Computed values

hexagonal GaN, F–vacancy complex (FN–VGa), charge 0, spin 1/2, about C1 symmetry, nucleus: Ga with 4 N at 1.92 to 1.95 Å, 1.92 Å from the atom with the most spin / DD-PBE0 on HSE06 geometries (remark: the isotropic part lacks core polarization) / isotropic hf interaction constant a of ⁶⁹Ga -102 MHz / ⁶⁹Ga anisotropic hyperfine parameter b (A∥ = a + 2b) 1.14 MHz
InGaZnO₄ (P2/m), Hf–vacancy complex (HfIn–VZn), Ga and Zn ordered in rows, charge 0, spin 1/2, on the In site with 6 O at a mean 2.19 Å, about C1 symmetry, nucleus: Ga with 4 O at 1.84 to 1.88 Å, 2.42 Å from the atom with the most spin / PBEsol on HSE06 geometries (remark: this charge is never the stable one; the isotropic part lacks core polarization) / isotropic hf interaction constant a of ⁶⁹Ga -37.2 MHz / ⁶⁹Ga anisotropic hyperfine parameter b (A∥ = a + 2b) 0.76 MHz
β-Ga₂O₃, C incorporated on the O sublattice (CO), charge +3, spin 1/2, on the O site with 3 Ga at a mean 1.91 Å, about C1 symmetry, nucleus: Ga with 3 O at 1.81 to 1.86 Å and 1 C at 2.01 Å, 2.01 Å from the atom with the most spin / DD-PBE0 on HSE06 geometries (remark: this charge is never the stable one; the isotropic part lacks core polarization) / isotropic hf interaction constant a of ⁶⁹Ga 52.1 MHz / ⁶⁹Ga anisotropic hyperfine parameter b (A∥ = a + 2b) 15.5 MHz